Calculations on PdOs2O6 (space group P42/mnm) with GGA-PBEsol yield a net moment of 0.00 μB per atom.
Calculations on TiFeCo2Al2 (space group P-3m1) with r²SCAN yield a net moment of 0.00 μB per atom.
Calculations on tetragonal GdO(OH) with r²SCAN yield a net moment of 0.00 μB per atom.
Calculations on rhombohedral Ca₂Co₁₅Ni₂ (space group R3̄m) with GGA-PBE yield a net moment of 1.33 μB per atom.
Calculations on triclinic Rb₃NaPbO₄ (space group P1̄) with r²SCAN yield a net moment of 0.00 μB per atom.
With r2SCAN+rVV10, we obtain for tetragonal GdBiCuO₄ (space group I4mm) a net moment of 0.00 μB per atom.
Calculations on Cu4IBr2Cl (space group P-42m) with r2SCAN+rVV10 yield a net moment of 0.00 μB per atom.
Calculations on Pb2InBr3Cl2 (space group I4cm) with r2SCAN+rVV10 yield a net moment of 0.00 μB per atom.
With r²SCAN, we obtain for orthorhombic Sc₃AlC₄ (space group Immm) a net moment of 0.00 μB per atom.
Calculations on cubic TiNbBe₄ (space group F4̄3m) with r²SCAN yield a net moment of 0.00 μB per atom.
With r2SCANh, we obtain for triclinic FeAu(CO₃)₂ (space group P1̄) a net moment of 0.00 μB per atom.
With r2SCANh, we obtain for BaAl4S7 (space group Cmm2) a net moment of 0.00 μB per atom.
Calculations on orthorhombic Cd₃AsCl₃ (space group Pnma) with r2SCAN+rVV10 yield a net moment of 0.00 μB per atom.
Calculations on hexagonal Th₂IrTe (space group P6₃/mmc) with GGA-PBE yield a net moment of 0.00 μB per atom.
Calculations on hexagonal TiNbAl (space group P6₃/mmc) with r²SCAN yield a net moment of 0.00 μB per atom.
With r2SCAN+rVV10, we obtain for tetragonal TlBr (space group P4₂/nmc) a net moment of 0.00 μB per atom.
Calculations on SnBiAsTe (space group R-3m) with r2SCAN+rVV10 yield a net moment of 0.00 μB per atom.
With r²SCAN, we obtain for PaAl2 (space group I41/amd) a net moment of 0.00 μB per atom.
Calculations on monoclinic Bi₂AlI₅ (space group P2₁/m) with r2SCAN+rVV10 yield a net moment of 0.00 μB per atom.
With r2SCAN+rVV10, we obtain for monoclinic ordered SnSe₀.₅S₁.₅ (space group Pm) a net moment of 0.00 μB per atom.
Calculations on ZrBr2 (space group R3m) with r2SCAN+rVV10 yield a net moment of 0.00 μB per atom.
With r²SCAN, we obtain for triclinic Cu₂Mg(PO₄)₂ (space group P1) a net moment of 0.00 μB per atom.
Calculations on tetragonal La₂Te (space group I4/mmm) with GGA-PBE yield a net moment of 0.00 μB per atom.
Calculations on CaF2·6H2O (space group R-3) with r2SCAN+D3 yield a net moment of 0.00 μB per atom.